Computed values

## Hf0.25Ta0.75Al3 (space group I4/mmm), random alloy
r²SCAN results
enthalpy of formation: -0.4 eV atom⁻¹

## KNp(SO4)2(010) (space group P-1), O termination above O and K, from the bulk band edges
r²SCAN results
electron affinity: 2.6 eV